Calculated properties

With r²SCAN+rVV10//rev-vdW-DF2, we obtain for the reaction Ir(MeCp)* + H* → Ir* + MeCpH* on Ir(100) (MeCpH: 1-methylcyclopentadiene) (remark: the same calculation in rev-vdW-DF2 missed its lab check; only an estimate, as no saddle converged) an activation barrier from the separately adsorbed reactants of 2.12 eV.